Within r²SCAN, the recoil ejection of F from the surface of fluorinated bixbyite In2O3(111), with 10.1 F per nm² (F knocked outward at 0° to the surface normal, starting 0.39 Å below the highest atom, 2 F-In bonds to the substrate, 1.78 nm² supercell at 0 K) is found to have a mean length of its F-In bonds to the surface (before the kick) of 2.15 Å, a Bader charge of the kicked F (before the kick) of -0.74 e and a mean Bader charge of the In bonded to it (before the kick) of 2.08 e.